Computed values

diamond cubic Si in #227 by r2SCAN => E_form 0.00 eV per atom
Sr4SeS3 in #12, point defect V_{S}, site 2d at 0 0.5 0.5 by DD-RSH-CAM (remark: further charges may be stable) => (2+/+) thermodynamic transition level above the valence band edge 2.18 eV, (2+/+) thermodynamic transition level below the conduction band edge 1.86 eV, (+/0) thermodynamic transition level above the valence band edge 3.27 eV, donor ionization energy (+/0) 0.77 eV
Ca2MgCrN4 in Pmn21, (110) surface, ending in Mg over CaN by r2SCAN => surface formation energy 0.72 J/m²
L12 Pt3Mn in #221, (111)-oriented surface, outermost layer Pt3Mn, subsurface Pt3Mn by r2SCAN => surface formation energy 1.79 J/m²
NixZn1−xPt (x = 0.75) in #123, random alloy by r2SCAN => mean absolute spin magnetic moment within Ni atomic spheres 1.01 μ_B, mean absolute spin magnetic moment within Pt atomic spheres 0.27 μ_B
Ti5Si in #155, dilute Ga solute by r2SCAN (remark: it replaces Si; with a chemical potential of -2.14 eV for the replaced atom) => impurity solution energy relative to its pure element -1.57 eV
NiRu3Al4 in Pmmm, (001) surface, ending in RuAl over Al and, on the other side, ending in Al over Ru by r2SCAN => surface energy averaged over both terminations 2.44 J/m², mean surface stress (fxx + fyy)/2 (tension positive) 3.0 N/m
Sc8C4N in #166 by r2SCAN => net magnetization 0.08 μB per atom